Simulation summary

According to PBEsol, the (110) surface plane of Au2Ba3Ge4 (space group C2/m, monoclinic) (8.3 Å film) has a density of electronic states g(E) within roughly 0.2 eV on either side of the Fermi level of 0.665 states/eV per atom.
According to HISS+SOC, the (100) surface of In5PAs2Sb2 (space group Imm2) (8.8 Å film) has a computed minimum vertical band gap of 1.636 eV.
At the PBEsol level, a (101) slab of AlFe3V2 (about 11 Å thick ({310} on the underlying cubic axes), with Cu for the outermost Fe) shows an average nearest-neighbor distance ⟨dNN⟩ of 2.409 angstrom, an out-of-plane distance between the outermost atoms of 10.17 angstrom and a first-neighbor distance from a substitutional site to the film's host atoms of 2.457 angstrom.
According to LAK, Sb on the Se site (SbSe) (next to 3 W) in S4Se4TaW3 (space group Pmm2, orthorhombic) (1 in 8) (remark: doubtful: it includes the strain energy of another functional's geometry) has a substitutional energy of 2.28 eV.
At the LDA level, Ni on the Ru site (NiRu) in B2IrRuY (space group I-4m2, tetragonal) (1 in 5) shows a density of electronic states g(E) within roughly 0.4 eV on either side of the Fermi level of 0.315 states/eV per atom.
At the PBEsol level, NiAs-type IrSn shows a formation energy from the elements of -0.22 eV/atom.
At the r²SCAN+D3(BJ)-ATM level, a neutral K vacancy (VK) (site 3 of 3) in K3NaSn2Zn2 (space group Pm, monoclinic) (32-atom cell, from the pure elements) shows a formation energy E_f of 1.33 eV.
According to r2SCAN, Si substituting for Ga (site 2 of 3) in Ga3Al5As7Sb (space group Cm) (1 in 6) (remark: doubtful) has a substitutional energy of 1.69 eV.
At the r2SCAN level, a neutral Mn vacancy (VMn) in CuMnRbTe2 (space group Imm2, orthorhombic) (30-atom cell, from the pure elements) shows a formation energy E_f of 1.86 eV.
At the HSE06 level, the (100) surface of CuIrS2 (space group P2/m) (11.8 Å film) shows a surface energy of 0.79 J m⁻².
At the r2SCAN level, the (10-10) surface of Pd6Ge2S (space group P-62m) (17.9 Å film) shows a work function Φ of 4.68 eV.
At the r2SCAN level, a neutral Zn antisite on the As site (ZnAs) (5-fold site) in As3Ba2Pd4Zn (space group P-4m2, tetragonal) (30-atom cell) shows a mean radial displacement of the defect's first coordination shell (positive outward) of 0.189 angstrom and a displacement d_max of the most displaced host atom of 0.238 angstrom.
According to PBEsol, ordered CuI0.75Cl0.25 (space group P-43m, cubic) has a mean atomic volume of 24.1 A^3/atom.
According to r2SCAN, As on the Te site (AsTe) (next to 6 Sn) in Ge2S3Sn4Te3 (space group Pm, monoclinic) (1 in 6) has an a of 7.128 angstrom, a lattice parameter b of 4.124 angstrom, a lattice parameter c of 10.94 angstrom, an average distance from the dopant site to its 6 nearest neighbors of 2.957 angstrom and a relative change in mean atomic volume of -4.221 %.
At the PBEsol level, CaMo2O8Sr (space group I-4, tetragonal) shows a bulk modulus B of 77 GPa.
According to MS1, Mn on the Fe site (MnFe) in Al3FeSi2 (space group I4cm, tetragonal) (1 in 4) has a substitutional energy of 0.37 eV.
According to LDA, GeNbPd (space group P-62m, hexagonal) (remark: doubtful: the average over energy may be far from the value at the Fermi level itself, and can even change the other way) has a density of electronic states g(E) within roughly 0.4 eV on either side of the Fermi level of 0.730 states/eV per atom.
According to LDA+U, CuO (space group Fm-3m) has a density of electronic states g(E) within roughly 0.4 eV on either side of the Fermi level of 0.672 states/eV per atom.
According to HSE06, a neutral Sn vacancy (VSn) in CaIrSn (space group P31m, trigonal) (27-atom cell) has a density of electronic states g(E) within roughly 0.4 eV on either side of the Fermi level of 0.356 states/eV per atom.
According to AM05, Zn on the Mn site (Zn_Mn) in MnMoV2 (space group Fm-3m, cubic) (1 in 8) has a density of electronic states g(E) within roughly 0.4 eV on either side of the Fermi level of 0.725 states/eV per atom.
According to HSE06, the (110) surface plane of Ge4MoTi (space group F222, orthorhombic) (8.5 Å film) has an E_vac − E_CBM of 4.10 eV.
At the r2SCAN level, CrHfN3Ti (space group P3m1, trigonal) (remark: not the ground state) shows a density of electronic states g(E) within roughly 0.2 eV on either side of the Fermi level of 0.327 states/eV per atom, a spin polarization near EF of -6.76 % and a maximum site-projected spin moment of 2.381 μ_B.
According to GAM, ordered Ba0.5Sr1.5Si3 (space group Amm2, orthorhombic) has a density of electronic states g(E) within roughly 0.4 eV on either side of the Fermi level of 0.481 states/eV per atom.
At the mBEEF level, Sc4FeGa (space group C2/c) shows a density of electronic states g(E) within roughly 0.4 eV on either side of the Fermi level of 0.923 states/eV per atom.
According to HISS+SOC, the (11-20) surface plane of Cl6CsMgTl (space group P312, trigonal) (6.6 Å film) has a computed band gap of 3.94 eV.
At the r²SCAN+D3(BJ) level, IrLu6O12 (space group R-3, rhombohedral) shows a net magnetic moment μ of 0.16 Bohr magnetons per atom.
At the PBEsol level, chalcopyrite MgP2Si shows a computed band gap of 1.15 eV. As measured, MgP2Si (I-42d) has a band gap of 2.03 eV (chalcopyrite).
According to PBEsol, the (100) surface plane of Co3FePd3 (space group Imm2, orthorhombic) (6.6 Å film) has a net magnetic moment μ of 1.36 Bohr magnetons per atom.
At the r²SCAN+rVV10 level, BaCaSi (space group Pnma, orthorhombic) shows a mean atomic volume of 32.6 A^3/atom.
At the r2SCAN level, the (010) surface plane of Mo2RhTa3 (space group Cmmm, orthorhombic) (6.7 Å film) shows a density of electronic states g(E) within roughly 0.2 eV on either side of the Fermi level of 0.951 states/eV per atom.
At the r²SCAN-L level, a neutral Ta antisite on the Nb site (TaNb) (site 3 of 3) in Hf4N8Nb3Ta (space group Pm, monoclinic) (32-atom cell) shows a density of electronic states g(E) within roughly 0.4 eV on either side of the Fermi level of 0.266 states/eV per atom.
According to OFR2, the (110) surface of HfRhNiSn (space group F-43m) (9.0 Å film) has a work function Φ of 4.11 eV.